At the GGA-PBEsol level, Y3Si4 in Cmcm shows a density of states N(E) averaged over approximately E<sub>F</sub> ± 0.4 eV of 0.383 states/eV per atom, a VRH shear modulus G of 59.71 GPa, a VRH-averaged elastic modulus E of 144.9 GPa and a Poisson's ratio (Hill) of 0.214. At the GGA-PBEsol level, Cu<sub>2</sub>MnGaSe<sub>4</sub> in I-42m, tetragonal shows a density of states N(E) averaged over approximately E<sub>F</sub> ± 0.4 eV of 0.338 states/eV per atom, a spin polarization near the Fermi level of 69.74 % and a maximum atom-resolved spin moment of 3.834 μ_B. According to r²SCAN, a neutral Fe vacancy defect (site 3 of 3) in V<sub>2</sub>Fe<sub>3</sub>Pt<sub>3</sub> in Pmmm, orthorhombic (32-atom cell) (remark: doubtful) has a density of states N(E) averaged over approximately E<sub>F</sub> ± 0.4 eV of 0.655 states/eV per atom, a spin polarization near the Fermi level of -73.06 %, a net magnetic moment of the simulation cell (spin only) of 12.76 μ_B and a maximum atom-resolved spin moment of 3.086 μ_B. According to r²SCAN, a neutral Ti vacancy (site 1 of 2) in Ti4InSnC2 in P-6m2 (32-atom cell) has a density of states N(E) averaged over approximately E<sub>F</sub> ± 0.4 eV of 0.387 states/eV per atom. At the LDA level, a Pb substitutional on Ag in TiMo<sub>5</sub>IrAg in Pmm2, orthorhombic (1 in 4) shows a density of states N(E) averaged over approximately E<sub>F</sub> ± 0.4 eV of 1.005 states/eV per atom. At the r²SCAN level, an O substitutional on C in Nb<sub>2</sub>GaC MAX phase in P6<sub>3</sub>/mmc, hexagonal (1 in 8) shows a density of states N(E) averaged over approximately E<sub>F</sub> ± 0.4 eV of 0.419 states/eV per atom. According to HSE, Hf<sub>3</sub>ZnGa<sub>3</sub> in C2/m, monoclinic has a density of states N(E) averaged over approximately E<sub>F</sub> ± 0.4 eV of 0.366 states/eV per atom. At the HSE level, Sc<sub>2</sub>Te in C2/m, monoclinic shows a density of states N(E) averaged over approximately E<sub>F</sub> ± 0.4 eV of 0.581 states/eV per atom. At the r²SCAN level, a Cu substitutional on Ir (next to 12 Ir) in Ir<sub>3</sub>Rh in P4/mmm, tetragonal (1 in 24) shows a density of states N(E) averaged over approximately E<sub>F</sub> ± 0.4 eV of 1.005 states/eV per atom. According to GGA-PBEsol, a Cd substitutional on Au (site 1 of 2) in Au<sub>4</sub>InSb in P2/c, monoclinic (1 in 16) has a density of states N(E) averaged over approximately E<sub>F</sub> ± 0.4 eV of 0.359 states/eV per atom. At the r2SCAN+rVV10 level, neutral antisite La on the Mn sublattice in La<sub>2</sub>MnIr<sub>3</sub> in R-3m, rhombohedral (24-atom cell) shows a density of states N(E) averaged over approximately E<sub>F</sub> ± 0.4 eV of 0.600 states/eV per atom, a spin polarization near the Fermi level of -2.99 %, a net magnetic moment of the simulation cell (spin only) of 9.829 μ_B and a maximum atom-resolved spin moment of 3.472 μ_B. According to GGA-PBEsol, neutral antisite Ca on the Sr sublattice in Sr<sub>2</sub>CaGa<sub>2</sub>Ge<sub>2</sub> in Immm, orthorhombic (35-atom cell) has a density of states N(E) averaged over approximately E<sub>F</sub> ± 0.4 eV of 0.334 states/eV per atom. At the HSE level, In substituting for Ti in TiMo2Si2C5 in R3m (1 in 4) shows a density of states N(E) averaged over approximately E<sub>F</sub> ± 0.4 eV of 0.279 states/eV per atom. At the GGA-PBEsol level, neutral Li in an interstitial position in ordered Ge<sub>0.5</sub>Si<sub>3</sub>Sn<sub>0.5</sub>C<sub>3</sub> in Cm, monoclinic (42-atom cell) shows a density of states N(E) averaged over approximately E<sub>F</sub> ± 0.4 eV of 0.110 states/eV per atom. According to HSEsol, Ni substituting for Pt in Pt2Si3 in P63/mmc (1 in 16) has a density of states N(E) averaged over approximately E<sub>F</sub> ± 0.4 eV of 0.230 states/eV per atom. According to GGA-PBEsol, Ta<sub>3</sub>FeCo<sub>7</sub>Sn in R3m, rhombohedral has a density of states N(E) averaged over approximately E<sub>F</sub> ± 0.4 eV of 1.258 states/eV per atom, a spin polarization near the Fermi level of -22.23 %, a maximum atom-resolved spin moment of 1.604 μ_B and an E<sub>mix</sub> (ref. Ta<sub>3</sub>Fe<sub>8</sub>Sn and Ta<sub>3</sub>Co<sub>8</sub>Sn, both R3m) of 1.777 meV/atom. According to GGA-PBEsol, ordered Zr<sub>0.25</sub>Ti<sub>1.75</sub>C in Pm, monoclinic has a density of states N(E) averaged over approximately E<sub>F</sub> ± 0.4 eV of 0.623 states/eV per atom. According to r2SCAN+rVV10, a neutral Hf vacancy (site 1 of 6) in Hf6TiC5N2 in Cm (42-atom cell) (remark: doubtful: the average over energy may be far from the value at the Fermi level itself, and can even change the other way) has a density of states N(E) averaged over approximately E<sub>F</sub> ± 0.4 eV of 0.123 states/eV per atom. According to LDA+SOC, Mo2RuAl5 in P4/mmm has a density of states N(E) averaged over approximately E<sub>F</sub> ± 0.4 eV of 0.739 states/eV per atom. According to LDA, a Pb substitutional on Ca in SrCaInN in Cmcm, orthorhombic (1 in 8) has a density of states N(E) averaged over approximately E<sub>F</sub> ± 0.4 eV of 0.334 states/eV per atom. At the optB86b-vdW level, 2H-NbS2 in P63/mmc shows a density of states N(E) averaged over approximately E<sub>F</sub> ± 0.4 eV of 0.717 states/eV per atom. According to OFR2, D019 MoIr<sub>3</sub> has a density of states N(E) averaged over approximately E<sub>F</sub> ± 0.4 eV of 0.641 states/eV per atom. According to OFR2, Au<sub>2</sub>Ag in Fddd, orthorhombic has a density of states N(E) averaged over approximately E<sub>F</sub> ± 0.4 eV of 0.297 states/eV per atom. At the r2SCAN+SOC level, a neutral Pd vacancy defect in Ti<sub>2</sub>PdIn in P4/mmm, tetragonal (32-atom cell) shows a density of states N(E) averaged over approximately E<sub>F</sub> ± 0.4 eV of 1.133 states/eV per atom. At the GGA-PBEsol level, a Ga substitutional on Pt (site 1 of 2) in Co<sub>13</sub>Pt<sub>3</sub> in P-6m2, hexagonal (1 in 9) shows a density of states N(E) averaged over approximately E<sub>F</sub> ± 0.4 eV of 1.034 states/eV per atom, a spin polarization near the Fermi level of -56.07 %, a net magnetic moment of the simulation cell (spin only) of 67.1 μ_B and a maximum atom-resolved spin moment of 1.760 μ_B. At the HSE level, a neutral Bi-on-Au antisite in AuSnBi in F-43m (24-atom cell) shows a density of states N(E) averaged over approximately E<sub>F</sub> ± 0.4 eV of 0.308 states/eV per atom. At the HSE level, PtZn<sub>7</sub> in Fm-3m, cubic shows a density of states N(E) averaged over approximately E<sub>F</sub> ± 0.4 eV of 0.199 states/eV per atom. At the HSE level, O substituting for N (site 3 of 8) in Hf3Zr4TaN8 in P3m1 (12.5% O) shows a density of states N(E) averaged over approximately E<sub>F</sub> ± 0.4 eV of 0.238 states/eV per atom. At the HISS level, neutral antisite S on the Sn sublattice in CdSnS<sub>2</sub> in P4/mmm, tetragonal (32-atom cell) shows a density of states N(E) averaged over approximately E<sub>F</sub> ± 0.4 eV of 0.163 states/eV per atom. According to r²SCAN, a P substitutional on N in Nb<sub>8</sub>CN<sub>4</sub> in P4/mmm, tetragonal (25% P) has a density of states N(E) averaged over approximately E<sub>F</sub> ± 0.4 eV of 0.614 states/eV per atom. According to GGA-PBEsol, NpNi<sub>2</sub>Si<sub>2</sub> in I4/mmm, tetragonal has a density of states N(E) averaged over approximately E<sub>F</sub> ± 0.4 eV of 1.672 states/eV per atom and a maximum atom-resolved spin moment of 3.219 μ_B. According to GGA-PBEsol, a neutral Cu vacancy in Ni4CuAl3 in P4/mmm (32-atom cell) has a density of states N(E) averaged over approximately E<sub>F</sub> ± 0.4 eV of 0.487 states/eV per atom.